First-principles data

cubic HgCo<sub>3</sub>C (Pm-3m, cubic); PW91; total magnetic moment per atom 0.25 μ_B/atom
tetragonal Ti<sub>2</sub>FeLaO<sub>6</sub> (I-42m, tetragonal); GGA-PBEsol; total magnetic moment per atom 0.33 μ_B/atom
VO2 (Pbca); GGA-PBEsol; total magnetic moment per atom 0.33 μ_B/atom
monoclinic NiTl<sub>2</sub>AsO<sub>4</sub> (P2<sub>1</sub>, monoclinic); r²SCAN; total magnetic moment per atom 0.12 μ_B/atom
trigonal NiCo<sub>2</sub>Fe<sub>3</sub> (P-3m1, trigonal); PW91; total magnetic moment per atom 2.07 μ_B/atom
trigonal Ba<sub>2</sub>SiVS<sub>6</sub> (P-3m1, trigonal); GGA-PBEsol; total magnetic moment per atom 0.10 μ_B/atom
O3-type TiNaS<sub>2</sub>; optB88-vdW; total magnetic moment per atom 0.18 μ_B/atom
tetragonal GaMnGe (P4/nmm, tetragonal), +1% biaxial strain in the (100) plane, other dimensions held; DFT-LDA; total magnetic moment per atom 0.77 μ_B/atom; vs experiment: unstrained GaMnGe (Cu2Sb type, P4/nmm): saturation moment per atom 0.553 μB
MoReTe4 (P-6m2); DFT-LDA; total magnetic moment per atom 0.01 μ_B/atom
cubic GaEu<sub>3</sub>O (Pm-3m, cubic); GGA-PBE; total magnetic moment per atom 4.23 μ_B/atom
Sr2MnFeO6 (Fm-3m), at 7.5 GPa; GGA-PBEsol; total magnetic moment per atom 0.67 μ_B/atom
TiRu2NbO8 (Cmmm); GGA-PBEsol; total magnetic moment per atom 0.15 μ_B/atom
VW2MoS8 (P3m1), on the lattice of TaW2MoS8; PBE+D3(BJ); total magnetic moment per atom 0.07 μ_B/atom
hexagonal Co<sub>5</sub>Pd (P-6m2, hexagonal); LAK; total magnetic moment per atom 1.58 μ_B/atom
VSnSe4 (P-3m1), +1.5% uniaxial strain along [11-20]; DFT-LDA; total magnetic moment per atom 0.18 μ_B/atom
cubic In<sub>4</sub>Ni<sub>4</sub>Eu<sub>3</sub> (I-43m, cubic); GGA-PBEsol; total magnetic moment per atom 1.90 μ_B/atom